Simulation summary

With DFT-r2SCAN, we obtain for Mg3Y4Al (P4/mmm) a near-Fermi-level density of states (DOS, window half-width ≈ 0.2 eV) of 0.865 states/eV per atom. Calculations on hafnium ditelluride (P63mc, hexagonal) ((0001) biaxial strain, ε = -2%) with rev-vdW-DF2 yield a near-Fermi-level density of states (DOS, window half-width ≈ 0.2 eV) of 0.326 states/eV per atom, a ΔE vs. the undeformed cell of 5.444 meV per atom and a ⟨σ∥⟩ (tension positive) of -1.472 GPa. Calculations on Sc2S (P4/nmm) (+1.5% biaxial strain in the (100) plane) with optB88-vdW yield a near-Fermi-level density of states (DOS, window half-width ≈ 0.2 eV) of 0.839 states/eV per atom. With WC, we obtain for NbRu3Al2 (Cmmm) a near-Fermi-level density of states (DOS, window half-width ≈ 0.2 eV) of 0.359 states/eV per atom.